Simulation summary

Calculations on an O atom (in O2; bonded to O, and to 2 Ru of the surface) of reacted O3 (split into O (on Ru) and O2 (on Ru)) on O-precovered Ru(0001) (0.25 ML, hcp sites, 2×2) (coverage 0.99 per nm²) with r2SCAN on r2SCAN+rVV10 geometries (remark: other products may be lower) yield a Bader atomic charge q(O) in the electronic ground state of -0.42 e, a QTAIM charge of O in the presence of the core hole, including the hole's charge of -0.35 e and a gain in QTAIM electron population of the adsorbate due to the core hole (exaggerates the charge transfer) of 0.85.